Calculated properties

gas-phase reaction GeF3(OH) → GeF3 + OH
functional: ωB97M-V//PBE0-D3(BJ)
remark: not checked against measurements
bond dissociation enthalpy (BDE) at 298 K: 424.9 kJ mol⁻¹
ΔG_r at 298 K and 1 bar: 381 kJ mol⁻¹
ΔG_r at 500 K and 1 bar: 351 kJ mol⁻¹
ΔG_r at 700 K and 1 bar: 321 kJ mol⁻¹